atomic Cl adsorbed on α-cristobalite SiO2(101) with 2.4 OSiMe3 and 2.4 OH per nm², coverage 0.61 per nm² by rev-vdW-DF2//r2SCAN+rVV10 (remark: not checked against measurements; one of several forms of this termination; at best metastable, as a reacted form is lower in r2SCAN+rVV10) -> binding energy to the surface (negative if bound) -0.71 eV, energy of adsorption from half an isolated Cl₂ molecule 0.70 eV
bare Cr2O3(01-12), reaction Cr* + SiCl4(g) → [1 Si in Cr's place, with 1 Cl adsorbed]* + CrCl3(g) at a top Cr atom (originally bonded to 5 O), 1.32 nm² cell by ωB97M-V//r2SCAN+rVV10 (remark: not checked against measurements) -> energy change of the conversion reaction 0.21 eV
amorphous InGaZnO4 (cooled at 3 K/ps), Zn atom (bonded to 4 O at 1.88 to 2.01 Å), defect-free, quenched sample 8 by r2SCAN (remark: such values missed their lab check; a learned potential made the glass) -> ⁶⁷Zn quadrupole coupling constant (C_Q) 21.4 MHz, EFG tensor asymmetry 0.89
the gas-phase dissociation AlMe2(NSi2H6)⁺ → AlMe2 + NSi2H6⁺ (rearranged) by ωB97M-V//ωB97X-D3(BJ) (remark: not checked against measurements) -> D(0 K) 1.95 eV
antipolar Pbca HfO₂ (201) slab in vacuum (3 cation layers), indexed on a 10.0 × 5.2 × 5.0 Å cell, bare by HSE06 on r2SCAN+rVV10 geometries (remark: not checked against measurements; the film left that phase as it relaxed, and what it became depends on the search; the k-mesh can miss a band edge) -> mean IE of the two faces 7.62 eV, electron affinity E_vac − EC (avg. of both sides) 2.06 eV, calculated band gap (counting any surface states) 5.56 eV
elementary step cyclo[C(CHC)CH(O)CHCHCHCH]* → cyclo[C(CHC)CH(O)CCHCHCH]* + H* on the Ru(10-15) surface by harmonic transition-state theory on optB88-vdW//rev-vdW-DF2 (remark: the same calculation in rev-vdW-DF2 missed its lab check on barriers) -> log10 of the rate constant of the forward reaction in s⁻¹ at 200 °C -2.1, log10 of the rate constant of the forward reaction in s⁻¹ at 300 °C 0.6, log10 of the rate constant of the forward reaction in s⁻¹ at 400 °C 2.5, log10 of the backward rate constant in site⁻¹ s⁻¹ at 300 °C and unit coverages 4.1
wurtzite Al₀.₈₃Sc₀.₁₇N containing 4.17 at.% gadolinium relative to total cations, stress-free, one quasi-random Al38Sc8Gd2N48 cell, lowest unconstrained path found for polarization reversal in 48 formula units by r2SCAN (remark: not checked against measurements) -> polarisation switching barrier 69.8 meV per formula unit
a-Al₂O₃ (7.2 OH/nm²), reaction HfI4 → HfI3* + I*, 1.11 nm² cell by optB88-vdW//r2SCAN+rVV10 (remark: not checked against measurements; one patch of a glass that a learned potential made; other bonds change too; the slab has a lower form) -> E(adsorbed products) − E(separated reactants) -2.03 eV